With HSE06, we obtain for a defect pair of F at the O position and a Hf monovacancy in monoclinic hafnia (remark: v_Hf(-4) may not be converged) an E$_b$ (E$_F$ = E$_v$ + E$_g$/2, energy cost of separating the pair) of 1.89 eV and an E$_b$ (n-type limit, E$_F$ = E$_c$, energy cost of separating the pair) of 1.69 eV.